Compound  Symmetry  System  Functional  Cleavage energy [J/m^2]
Mo1 S2 Se2 W1  Cm  sheet, 2 layers  r²SCAN+D3(BJ)  0.51